YScN2 in P4/mmm by PBEsol → volume 12.8 Å3/atom
WVS4 in P-6m2 by WC → net magnetization 0.09 Bohr magnetons per atom
Tl<sub>2</sub>Li<sub>4</sub>CTe in R-3m by PBE → mean density of states in a window of roughly ±0.2 eV centred on E<sub>F</sub> 0.338 states/eV per atom
MoSeTe, nanosheet by HSE06@PBE (remark: doubtful) → ionization energy 5.56 eV
ordered MoS<sub>1.5</sub>Se<sub>0.5</sub>, nanosheet, +2.4% biaxial strain in its plane by HSE06@PBE → computed smallest direct gap 1.780 eV
In4Ga2P5As in Pm, +2% biaxial strain in the (100) plane, other dimensions held by optB88-vdW → computed band gap E<sub>g</sub> 0.00 eV
Mn3SnO in P-4m2 by optB88-vdW → volume 14.5 Å3/atom
ScB2N3 in P3m1 by WC (remark: doubtful: the average over energy may be far from the value at the Fermi level itself, and can even change the other way) → mean density of states in a window of roughly ±0.4 eV centred on E<sub>F</sub> 0.420 states/eV per atom